DFT results

Task: estimate the DFT (r2SCAN) result for K2Sm3H3S4 (P-3m1, no. 164).
Answer: formation energy per atom -1.67 eV per atom

Q: What does r²SCAN+rVV10 give for SrCaNCl (P2_1/m, no. 11)?
A: The formation energy per atom is -1.81 eV per atom.

Q: What does optB86b-vdW give for BF3 (P3121)?
A: The formation energy per atom is -2.87 eV per atom.

Q: What does r²SCAN+rVV10 give for CsPo (P-62m, no. 189)?
A: The formation energy per atom is -0.91 eV per atom.

Task: estimate the r²SCAN+rVV10 result for SrLu2O2F4 (P21/c).
Answer: formation energy per atom -4.21 eV per atom

Task: estimate the hybrid DFT (HSE06) result for magnesium zinc nitride (Mg2ZnN2) (Pnnm, no. 58).
Answer: formation energy per atom -0.30 eV per atom

Q: What does DFT (r2SCAN) give for Cu(NO3)2 (P21/c)?
A: The formation energy per atom is -0.34 eV per atom.
When Cu(NO3)2 (phase not stated) is measured, the formation enthalpy is -303 kJ/mol (298 K).

Task: estimate the DFT (r2SCAN) result for wurtzite zinc oxide.
Answer: formation energy per atom -1.64 eV per atom
Experiment gives it a formation enthalpy of -350.5 kJ/mol, or -1.816 eV/atom (wurtzite, 298.15 K).

Q: What does DFT (PBE) give for CeTa2Si2N (P4/mmm, no. 123)?
A: The formation energy per atom is -0.84 eV per atom.

Q: What does DFT (r2SCAN) give for Na5FeS4 (I-42m)?
A: The formation energy per atom is -0.99 eV per atom.

Q: What does DFT (r2SCAN) give for La3Gd5Mg4Ni6 intermetallic (Cm, no. 8)?
A: The formation energy per atom is -0.24 eV per atom.

Task: estimate the DFT (r2SCAN) result for iridium copper boride (IrCuB) (Fdd2, no. 43).
Answer: formation energy per atom -0.21 eV per atom

Q: What does DFT (r2SCAN) give for Sc2HfCu2P4 (P-3m1) (no spin)?
A: The formation energy per atom is -1.11 eV per atom.

Q: What does DFT (r2SCAN) give for yttrium niobium carbide (YNb4C5) (R-3m, no. 166)?
A: The formation energy per atom is -0.60 eV per atom.

Task: estimate the DFT (r2SCAN) result for magnesium manganese nitride (MgMn2N2) (I4/mmm, no. 139).
Answer: formation energy per atom -0.50 eV per atom

Q: What does r²SCAN+U give for sodium iron oxide (Na2FeO3) (C2, no. 5)?
A: The formation energy per atom is -1.63 eV per atom.

Q: What does r²SCAN+rVV10 give for KAgPo (Pnma, no. 62)?
A: The formation energy per atom is -0.59 eV per atom.

Q: What does DFT (r2SCAN) give for Ca2Co3Zn14 intermetallic (R-3m, no. 166)?
A: The formation energy per atom is -0.18 eV per atom.

Q: What does r²SCAN+U+rVV10 give for beryllium chromium fluoride (BeCrF4) (C2/c, no. 15)?
A: The formation energy per atom is -3.05 eV per atom.

Task: estimate the DFT (PBE) result for spinel lithium titanium disulfide.
Answer: formation energy per atom -1.41 eV per atom

Q: What does DFT (r2SCAN) give for Th(AsO4)Cl (P4/nmm, no. 129)?
A: The formation energy per atom is -2.46 eV per atom.

Task: estimate the DFT (r2SCAN) result for CaRu2Be2 intermetallic (I4/mmm, no. 139).
Answer: formation energy per atom 0.04 eV per atom

Task: estimate the r²SCAN+U+rVV10 result for lithium vanadium molybdenum oxide (Li5V2Mo3O10) (P1, no. 1).
Answer: formation energy per atom -2.21 eV per atom

Q: What does r²SCAN+rVV10 give for Na4Hg3O4 (P4/mmm)?
A: The formation energy per atom is -1.09 eV per atom.